Pb₄SnS₄Se [R3m], ε_biax = -0.8% in the (112̄0) plane; DFT (PBE); energy relative to the unstrained structure 1.136 meV per atom; avg. in-plane stress (+ = tension) -0.802 GPa